Simulation summary

Formula, Space group, Case, Method, Remark, Result
HfN, Fm-3m, "phosphorus trapped by the hafnium vacancy, Hf vacancy creation plus P insertion beside 1 N, chemical potentials set by P2 gas and pure hafnium", PBEsol on rescaled r²SCAN geometries, not checked against measurements, solution energy (without zero-point energy) 4.52 eV; solution energy (with zero-point energy from r2SCAN) 4.56 eV
splitting of adsorbed cyclo[CH(SiI2)CHCHCHCH] into adsorbed Cp and adsorbed SiI2 on the Co/Si-terminated (110) facet of CoSi2, -, -, harmonic transition-state theory on rev-vdW-DF2, this method missed its lab check on barriers; an adsorbate has partly split; further bonds break past the saddle, "log10 of the backward rate constant in s⁻¹ (300 °C, per site at unit coverages) 6.2"
α-cristobalite SiO2(101) with 4.9 single silanols per nm², -, "reaction O-B(NMe2)2* + H2O → O-B(NMe2)(OH)* + HNMe2 (co-reactant's ligand exchange; following O-H* + B(NMe2)3 → O-B(NMe2)2* + HNMe2; the grafted B is bonded to one O of the surface), 1.63 nm² cell", rev-vdW-DF2//r²SCAN+rVV10, r2SCAN+rVV10 missed its lab check on barriers; a lower path may exist, activation barrier (from the adsorbed state) 0.80 eV; transition-state energy (relative to the separated reactants) 0.06 eV; reverse barrier (from the adsorbed products) 0.92 eV
aqueous-phase oxidation of GeH(OH)2-SiH3 (a cluster representing SiGe) at the Ge-Si bond by the HO2⁻ ion, -, "explicit solvation by 3 extra waters, 1 molar etchant, oxidation in more than one elementary step", ωB97M-V/SMD//B3LYP-D4, this method missed its lab check; ωB97M-V's barriers for Ge and SiGe are far above those from measured etch rates, gas-phase electronic part of the Gibbs energy barrier at 25 °C 51.9 kJ/mol; continuum solvation part of the Gibbs energy barrier at 25 °C -10.1 kJ/mol; zero-point part of the Gibbs energy barrier at 25 °C -0.6 kJ/mol; thermal enthalpy part of the Gibbs energy barrier at 25 °C -1.9 kJ/mol; entropic (-TΔS) part of the Gibbs energy barrier at 25 °C 6.3 kJ/mol
monoclinic (P21/c) HfO2 with Y on 12.5% of the cation sites and Mo on 6.25% of the cation sites, -, "stress-free, one quasi-random Hf26Y4Mo2O64 cell", r²SCAN+rVV10, -, effective coordination number of Y 6.7; mean bond length of Y 2.250 Å; effective coordination number of Hf 6.6; mean bond length of Hf 2.126 Å; effective coordination number of Mo 5.9; mean bond length of Mo 1.955 Å
gaseous VO(OMe)2, -, name: dimethoxooxovanadium, binary-encounter-Bethe (BEB) theory on G0W0 levels//ωB97X-D3(BJ), not checked against measurements, total electron-impact ionization cross section at 70 eV 14.6 Å²; total electron-impact ionization cross section at 100 eV 14.7 Å²; total electron-impact ionization cross section at 200 eV 12.4 Å²; total electron-impact ionization cross section at 500 eV 7.65 Å²; total electron-impact ionization cross section at 1000 eV 4.73 Å²
a-In-Zn-O (cation ratio In:Zn = 1:2), -, "In atom (bonded to 6 O at 2.08 to 2.33 Å), non-defective cell, melt-quench realization 7", HSE06 on r²SCAN geometries, "such values missed their lab check, which had only other elements; a learned potential made the glass", quadrupole coupling C_Q of ¹¹⁵In 287 MHz
"amorphous multicomponent oxide with In, Ga and Zn cations in a mole ratio of 3:1:2", -, "O atom (of a hydroxyl; neighbours Zn at 2.01 Å (which has 4 O), Ga at 2.04 Å (5 O), Zn at 2.23 Å (5 O); H at 0.987 Å; 0.99 Å from the defect) at interstitial H (charge +1; as a hydroxyl; nearest metals In at 2.5 Å, Zn at 2.5 Å, Zn at 2.5 Å, Ga at 2.7 Å and Ga at 3.0 Å), broadened by 1 eV, energy scale aligned to the experimental peak of ZnO", r²SCAN with a full core hole, not checked against measurements; a learned potential made the glass, peak cross-section of the O K-edge absorption (1st of 3 peaks) 1.20 Mb; peak cross-section of the O K-edge absorption (2nd of 3 peaks) 1.15 Mb; peak cross-section of the O K-edge absorption (3rd of 3 peaks) 0.88 Mb
surface reaction SiBrCl3(a) → SiCl3(a) + Br(a) on the Si termination of HfSi(210) (unit cell axes b < c < a), -, -, harmonic transition-state theory on optB88-vdW//rev-vdW-DF2, "the same calculation in rev-vdW-DF2 missed its lab check on barriers; the path may rise further; only an estimate, as no saddle converged", "log10 of the forward rate constant in s⁻¹ (200 °C) 11.0; log10 of the forward rate constant in s⁻¹ (300 °C) 11.3; log10 of the forward rate constant in s⁻¹ (400 °C) 11.5; log10 of the backward rate constant in s⁻¹ (300 °C, per site at unit coverages) -8.8; log10 of the reaction probability per collision from the gas (300 °C) 0.0"
atomic H adsorbed on Ir(111) precovered with 1.9 hfac per nm², -, "1.61 nm² cell, hfac: hexafluoroacetylacetonate", rev-vdW-DF2, -, net Bader charge on the adsorbate -0.03 e; work function change on adsorption 0.00 eV; highest harmonic wavenumber of the adsorbate 2143 cm-1
dissociation of adsorbed NH3 to adsorbed NH2 and H on Ru(10-15) with 1.8 preadsorbed acetylacetonate ligands per nm², -, "1.69 nm² cell, acac: acetylacetonate", rev-vdW-DF2, this method missed its lab check on clean surfaces' barriers; the clean surface's cell may differ in width, "energy of the transition state less that on the clean surface, both relative to the gas -0.02 eV"
inward diffusion of F at the Mo(100) surface, -, "the most weakly bound atom of an adsorbed layer of 10.1 F atoms/nm² (8 per cell), with the others left on the surface, from its most stable site on the surface to that up to 2.15 Å deep", rev-vdW-DF2, not checked against measurements; a lower route may have been missed; the saddle leads to a state with another adatom moved, overall barrier (without zero-point energy) 4.36 eV; zero-point correction to the barrier 0 eV; rate prefactor (300 °C) 3e+12 s⁻¹